[r2SCAN] BaRh₆Bi₄ in P6̄m2: CIE 1976 lightness = 78, redness (a*) = 0.00, CIELAB b* = 5, colour coordinate C* (CIELAB) = 5
[r2SCAN] TaNbAu₂ in Pmma: CIE 1976 lightness = 81, redness (a*) = -1, CIELAB b* = 2, colour coordinate C* (CIELAB) = 2
[r2SCAN] HfPd₃Al₂ in P3̄m1: CIE 1976 lightness = 75, redness (a*) = -1, CIELAB b* = 11, colour coordinate C* (CIELAB) = 11
[r2SCAN] SnAs₃ in R3̄m: CIE 1976 lightness = 75, redness (a*) = 0.00, CIELAB b* = -2, colour coordinate C* (CIELAB) = 2